[MACE-MPA-0+D3(BJ) (machine-learned potential)] ordered SnSe1.25S0.75 in #8, +4.5% uniaxial strain along [001]: atomic volume = 25.3 Å3/atom
[GGA-PBEsol] TaAs in #109: atomic volume = 17.1 Å3/atom